We ran r²SCAN on P2Pd in Pa-3, no. 205 and found that its shear modulus (Hill average) is 100.4 GPa, its Young's modulus (Hill average) is 247.4 GPa, its elastic constant C11 is 344.4 GPa, its elastic constant C12 is 58.64 GPa and its elastic constant C44 is 79.03 GPa.